Calculated properties

Formula	Space group	System	Theory	Work function [eV]
Ba2LaRhO6	Fm-3m, cubic	(110) facet, 12.0 Å film	HSE06	3.8